Computed values

Ta-W-Mo compound Ta3W2Mo2 (space group P-1), (010) face, 11.9-Å-thick slab | hybrid DFT (HSE06) (remark: doubtful: it includes the strain energy of another functional's geometry) | surface energy 3.54 J/m²
CaScCu2Ga2 (space group P-3m1), (11-20) surface, 6.4 Å film | vdW-DF (remark: doubtful: it includes the strain energy of another functional's geometry) | surface energy 1.39 J/m²
Mg-Ag-Ga compound MgAg5Ga6 (space group C2/m), (010) face, 13.2-Å-thick slab | HISS (remark: doubtful: it includes the strain energy of another functional's geometry) | surface energy 0.73 J/m²
Zr-Ru-Zn compound Zr3RuZn2 (space group P-3m1), (10-10) face, 15.9-Å-thick slab | MACE-MPA-0 (machine-learned potential) | surface energy 1.64 J/m²
indium aluminum antimonide (InAlSb2) (space group R3m), (11-20) face, 11.2-Å-thick slab | DFT-PBEsol | surface energy 0.51 J/m²
(110)-oriented Cu2HgGeS2Se2 surface (space group Fmm2), 14.0-Å-thick slab | PET-MAD-S 1.6+D3(BJ) (machine-learned potential) | surface energy 0.78 J/m²
Zr-Pd-Zn compound ZrPd4Zn5 (space group P4/mmm), (110) face, 6.5-Å-thick slab | DFT-PBEsol | surface energy 1.46 J/m²
(010)-oriented Ga4BNP4 surface (space group Cm), 5.4-Å-thick slab | HSE03 (remark: doubtful: it includes the strain energy of another functional's geometry) | surface energy 0.77 J/m²
Zr2Sb (space group I4/mmm), (100) surface, 10.2 Å film | TM (remark: doubtful: it includes the strain energy of another functional's geometry) | surface energy 1.80 J/m²
Ta5Ru (space group P4/mmm), (110) surface, 4.5 Å film | DFT-PBEsol | surface energy 2.79 J/m²
Ta-Pd compound Ta4Pd (space group Fmmm), (010) face, 9.0-Å-thick slab | r²SCAN+SOC (remark: doubtful: it includes the strain energy of another functional's geometry) | surface energy 2.44 J/m²
Mg-Zn-Ga compound MgZn6Ga2 (space group Immm), (010) face, 3.7-Å-thick slab | DFT-PBEsol | surface energy 1.07 J/m²
potassium hexafluoroiridate(V) (KIrF6) (space group R-3m), (11-20) face, 15.2-Å-thick slab | DFT (LDA) (remark: doubtful: it includes the strain energy of another functional's geometry) | surface energy 0.20 J/m²
Ag3Cu (space group P63/mmc), (0001) surface, 9.1 Å film | DFT (r2SCAN) | surface energy 0.96 J/m²
potassium tantalum oxide (KTaO3) (space group R-3), (11-20) face, 10.9-Å-thick slab | DFT (r2SCAN) | surface energy 0.60 J/m²
calcium copper indium silicide (Ca3CuIn3Si2) (space group P-62m), (10-10) face, 18.7-Å-thick slab | hybrid DFT (HSE06) (remark: doubtful: it includes the strain energy of another functional's geometry) | surface energy 0.89 J/m²
Zr-Ta-Rh compound Zr2Ta2Rh (space group I4/mmm), (101) face, 13.0-Å-thick slab | hybrid DFT (HSE06) (remark: doubtful: it includes the strain energy of another functional's geometry) | surface energy 2.29 J/m²
(001)-oriented wolframite-type gallium orthotantalate surface (space group P2/c), 5.0-Å-thick slab | SCAN+rVV10 (remark: doubtful: it includes the strain energy of another functional's geometry) | surface energy 1.58 J/m²
Fe2PtPdNi2 (space group P4/mmm), (101) surface, 10.2 Å film | DFT-PBEsol | surface energy 2.29 J/m²
BaRuP (space group P4/nmm), (100) surface, 4.0 Å film | r²SCAN+rVV10 (remark: doubtful: it includes the strain energy of another functional's geometry) | surface energy 1.17 J/m²
(100)-oriented ZrCuGeAs surface (space group P4/nmm), 5.5-Å-thick slab | PET-OMat-S (machine-learned potential) | surface energy 1.45 J/m²
(100)-oriented HfSnSe2Te2 surface (space group C2/m), 12.5-Å-thick slab | DFT (r2SCAN) (remark: doubtful: it includes the strain energy of another functional's geometry) | surface energy -0.04 J/m²
Rh-Pt compound Rh5Pt3 (space group P4/mmm), (110) face, 5.7-Å-thick slab | PET-OMAD-S (machine-learned potential) | surface energy 2.40 J/m²
Zr-Nb-Ga compound ZrNbGa (space group I4/mmm), (100) face, 3.8-Å-thick slab | DFT-PBEsol | surface energy 2.23 J/m²
V-Al compound V4Al5 (space group I4/mmm), (001) face, 7.1-Å-thick slab | hybrid DFT (HSE06) (remark: doubtful: it includes the strain energy of another functional's geometry) | surface energy 1.82 J/m²
Hf-Cu-Zn compound Hf4CuZn (space group P4/mcc), (101) face, 7.9-Å-thick slab | DFT-PBEsol | surface energy 1.92 J/m²
(010)-oriented In3AlN2As2 surface (space group Cm), 5.5-Å-thick slab | r²SCAN+rVV10 (remark: doubtful: it includes the strain energy of another functional's geometry) | surface energy 0.75 J/m²
(110)-oriented Cs2Ga2As2O surface (space group C2/m), 11.4-Å-thick slab | DFT (LDA) (remark: doubtful: it includes the strain energy of another functional's geometry) | surface energy 0.45 J/m²
Ta2MoO6 (space group P42/mnm), (001) surface, 17.0 Å film | DFT (LDA) (remark: doubtful: it includes the strain energy of another functional's geometry) | surface energy 2.59 J/m²
Ti-Ir compound TiIr8 (space group I4/mmm), (110) face, 23.0-Å-thick slab | DFT (r2SCAN) | surface energy 2.93 J/m²
Y3Co2Zn (space group P4/mmm), (110) surface, 4.7 Å film | PBEsol+SOC | surface energy 1.14 J/m²
Ru-Rh-Co compound Ru3Rh3Co (space group R3m), (11-20) face, 4.0-Å-thick slab | DFT-PBEsol | surface energy 2.94 J/m²